Calculated properties

Formula; Symmetry; Functional; Result; measured
Cu2Ta2TeSe3; P3m1; HSE; calculated least direct gap 1.12 eV; -
PbLuCuSe3; Pnma; HSE; "calculated least direct gap 2.19 eV; calculated band gap with spin-orbit coupling 1.59 eV; density 7.94 g/cm³; energy above competing phases -1 meV/atom"; PbLuCuSe3 (orthorhombic): density 8.09 g/cm³ (calculated from X-ray cell)
ordered Sn0.25Ge0.75O2; Cmmm; HSE; "calculated least direct gap 3.36 eV; density 6.47 g/cm³"; -
GdCuO3; Pbcm; HSE; "calculated least direct gap 2.75 eV; calculated band gap with spin-orbit coupling 2.43 eV"; -
In2GeS; Pna2_1; HSE; "calculated least direct gap 0.71 eV; density 4.98 g/cm³; energy above competing phases 41 meV/atom"; -
TlBiSe2; Fd-3m; HSE; calculated least direct gap 0.37 eV; -
In2SnS; I-42d; HSE; "calculated least direct gap 0.21 eV; density 5.09 g/cm³"; -
HfB2O5; P2_1/c; HSE; calculated least direct gap 6.41 eV; -